DFT results

(0001)-oriented β-Si3N4 covered by OH and NH species at respective areal densities of 6.0 and 6.0 per nm², etch step (*N)2(*NH)SiF + HF(g) + HF(g) → (*N)(*NH)SiF2 + *NH + HF(g) (HF breaking the Si-N back bond (to *N), with a second HF as the proton's relay), 1.50 nm² cell / transition-state theory on r2SCAN+rVV10 (remark: this method missed its lab check on barriers; the surface is metastable, as it has a lower form) / log base 10 of the per-second reaction rate constant of the adsorbed species at 25 °C: -8.0 / log base 10 of the per-second reaction rate constant of the adsorbed species at 250 °C: 0.5 / log base 10 of the per-second reaction rate constant of the adsorbed species at 600 °C: 4.9
(101) surface of α-cristobalite SiO2 with 4.9 Q³ silanols per nm², reaction Y-O-H* + ZnEt2 → Y-O-ZnEt* + C2H6 (next cycle's ligand exchange; following O-H* + YCp3 → O-Y(C5H5)2* + CpH and then O-Y(C5H5)2* + H2O → O-Y(C5H5)(OH)* + CpH and then O-Y(C5H5)(OH)* + H2O → O-Y(OH)2* + CpH; the grafted Y is bonded to three O and one OH of the surface), 1.63 nm² cell / transition-state theory on HSE06-D3(BJ)//r2SCAN+rVV10 (remark: r2SCAN+rVV10 missed its lab check on barriers; a surface group had already gained or lost an atom, unlike in the equation; the reference surface relaxed to a lower form; the starting fragment isn't quite the equation's) / base-10 log of the elementary-step rate constant, in s⁻¹, from the adsorbed initial state at 300 °C: 2.6 / base-10 log of the elementary-step rate constant, in s⁻¹, from the adsorbed initial state at 400 °C: 4.2
Si(111), with one H on each top Si atom, etch step (*Si)GeCl3 + HF(g) + H2O(g) → *SiH + GeCl3F(g) + H2O(g) (HF breaking the last Ge-Si back bond, with H2O as the proton's relay), 1.15 nm² cell / transition-state theory on RPBE//r2SCAN+rVV10 (remark: r2SCAN+rVV10 missed its lab check on barriers) / log base 10 of the per-second reaction rate constant of the adsorbed species at 25 °C: -36.6 / log base 10 of the per-second reaction rate constant of the adsorbed species at 250 °C: -16.4
Ta(110) with a terrace Cl density of 4.9 per nm², etch step *TaOCl + *Cl → TaOCl2(g) (the Ta is an adatom, and takes Cl from the terrace), 1.23 nm² cell / transition-state theory on RPBE//r2SCAN+rVV10 (remark: not checked against measurements; the products lie above the transition state) / log10 of the rate constant of the barrier-crossing step at 25 °C, with k in s⁻¹: 3.5 / log10 of the rate constant of the barrier-crossing step at 250 °C, with k in s⁻¹: 7.3 / log10 of the rate constant of the barrier-crossing step at 600 °C, with k in s⁻¹: 9.4